Crystal; Case; Functional; Remark; Bader charge of Ar [e]; Largest displacement of an atom of the glass [Å]; Strain energy of the glass [eV]
normal-density SiO2 continuous random network generated by bond switching; one Ar atom, guest stationary in the most stable position of one cell, its centre 3.12 Å from the nearest atom of the empty glass, nearest guest–host pair Ar–O at 3.16 Å; r2SCAN+rVV10; the glass is a bond-switching model; 0.00; 0.05; 0.00